[r²SCAN] orthorhombic Gd₃Os [#62]: mean Bader charge (Gd) = 0.90 e, mean Bader charge (Os) = -2.69 e
[r²SCAN] trigonal SrMg₃Al₈ [#156]: absorption of a small sphere in water (400 to 700 nm) = 7.6 μm²/μm³, absorption of a small sphere in water (700 to 1350 nm) = 2.1 μm²/μm³
[r²SCAN] tetragonal La₂MnPd₄As₃ [#115]: log moment slope with log volume = 0.24, hydrostatic bulk modulus = 109 GPa
[r²SCAN] Ba3SrPa2O9 [C2]: bulk over shear modulus = 2.33, longitudinal sound speed = 4.81 km/s, transverse sound speed = 2.51 km/s, mean sound speed = 2.81 km/s, Debye temperature = 321 K, minimum lattice thermal conductivity = 0.81 W/(m K)
[r²SCAN+rVV10] hexagonal BN: hole mass (in the ab plane) = 1.3 m_e, hole mass (along c) = 4.7 m_e
[r²SCAN] monoclinic Cs₃Rb₄AgF₈ [#12]: electron mass (at 23° from the normal to the ab plane) = 0.71 m_e, electron mass (across that direction) = 0.64 m_e
[r²SCAN+rVV10] triclinic C₆H₁₂BO₄N₂Br [#1]: electrons per atom (filled shells, C 2p) = 2.6, band centre from the valence band top (filled shells, C 2p) = -5.08 eV, electrons per atom (filled shells, H 1s) = 0.6, band centre from the valence band top (filled shells, H 1s) = -5.57 eV, electrons per atom (filled shells, B 2p) = 1.1, band centre from the valence band top (filled shells, B 2p) = -6.74 eV
[r²SCAN+rVV10] orthorhombic KBaPS₄ [#62]: shear modulus = 9.7 GPa, Young's modulus = 25.3 GPa, Poisson ratio = 0.30, density = 2.91 g/cm³, hydrostatic bulk modulus = 18.7 GPa, universal anisotropy index = 2.8